Simulation summary

optB86b-vdW on r²SCAN geometries gives diffusion of interstitial ruthenium in titanium (Ti) (space group No. 194) (remark: not checked against measurements) a transition-state solution energy of Ru, highest saddle, vs. elemental bulk Ru of 1.15 eV.

RPBE on r²SCAN geometries gives Pd migration by the interstitial mechanism in Ta (space group P42/mnm) (remark: not checked against measurements) a transition-state solution energy of Pd, highest saddle, vs. elemental bulk Pd of 3.55 eV.

r²SCAN gives Fe migration by the interstitial mechanism in MoSi2 (space group I4/mmm) (remark: not checked against measurements; may not be converged with the cell's size) a transition-state solution energy of Fe, highest saddle, vs. elemental bulk Fe of 6.45 eV.

RPBE on r²SCAN geometries predicts that diffusion of interstitial rhodium in tungsten silicide (WSi2) (space group No. 139) (remark: not checked against measurements; may not be converged with the cell's size) has a transition-state solution energy of Rh, highest saddle, vs. elemental bulk Rh of 6.89 eV.